DFT results

am-Al2O3 with a surface F concentration of 7.2 at./nm², surface O atom (bonded to 2 Al, and to Hf of the adsorbate; 1.7 Å below the adsorbate-free surface's top heavy atom) beside reacted HfCl4 (split into Cl3Hf (on F and O) and Cl (on Al)), adsorbed at a surface density of 0.90 × 10¹⁴ per cm² / HSE06 ΔSCF on r²SCAN+rVV10 geometries (remark: its lab check passed, but had no case like this; one small patch, and a learned potential made the glass; the surface is metastable, as it has a lower form; other products may be lower) / core-level O 1s binding energy (from the vacuum level of the adsorbate-free surface, calibrated to one measured line): 537.95 eV / core-level O 1s binding-energy shift (relative to the substrate's own line): 0.23 eV
OH-terminated α-cristobalite SiO2(101) bearing 4.9 single Si–OH groups per square nanometer, surface O atom (bonded to Si, and to Hf of the adsorbate; 0.3 Å below the adsorbate-free surface's top heavy atom) beside the adsorbed product of the step O-Hf(NEtMe)3* → O-Hf(NEtMe)(NMeCHMe)* + HNEtMe (earlier: Hf(NEtMe)4 binds at O-H and loses NEtMe as HNEtMe), adsorbed at a surface density of 0.61 × 10¹⁴ per cm² / HSE06 ΔSCF on r²SCAN+rVV10 geometries (remark: its lab check passed, but had no case like this; the product may have lower forms) / core-level O 1s binding energy (from the vacuum level of the adsorbate-free surface, calibrated to one measured line): 536.29 eV / core-level O 1s binding-energy shift (relative to the substrate's own line): -1.66 eV
OH-terminated m-HfO2(-111) (terminal OH: 2.3 nm⁻², bridging OH: 2.3 nm⁻²), surface O atom (bonded to 3 Hf, and to Hf of the adsorbate; 1.1 Å below the adsorbate-free surface's top heavy atom) beside the adsorbed product of the step O-HfBr3* + H2O → O-HfBr2(OH)* + HBr (earlier: HfBr4 binds at O-H and loses Br as HBr), adsorbed at a surface density of 0.76 × 10¹⁴ per cm² / r²SCAN ΔSCF on r²SCAN+rVV10 geometries (remark: its lab check passed, but had no case like this; the product may have lower forms) / core-level O 1s binding energy (from the vacuum level of the adsorbate-free surface, calibrated to one measured line): 535.50 eV / core-level O 1s binding-energy shift (relative to the substrate's own line): 0.29 eV / initial-state part of the O 1s shift (relative to the substrate's own line): 0.26 eV / final-state (screening) part of the O 1s shift (relative to the substrate's own line): 0.03 eV